According to ωB97X-D3(BJ), gaseous MoOCl(OMe)⁻ (doublet, anion of: chloro(methoxo)oxomolybdenum) has a Mo Hirshfeld charge of 0.27 e, a Hirshfeld charge on the terminal O atom bonded to the central Mo of -0.47 e, a Cl Hirshfeld charge of -0.41 e, a Hirshfeld charge on the methoxy ligand of -0.39 e, a Hirshfeld spin density on Mo of 0.92 and a net Hirshfeld spin population at the lone O ligand of the central Mo of -0.03.
According to ωB97X-D3(BJ), gaseous MoH5⁻ (triplet, anion of: molybdenum pentahydride) has a Mo Hirshfeld charge of 0.09 e, a least positive Hirshfeld partial charge among the hydrogen atoms of -0.30 e, a maximum H partial atomic charge (Hirshfeld) of -0.18 e, a Hirshfeld spin density on Mo of 1.90, a minimum Hirshfeld spin population on any H atom of 0.00 and a most positive spin population of an individual hydrogen atom from Hirshfeld analysis of 0.03.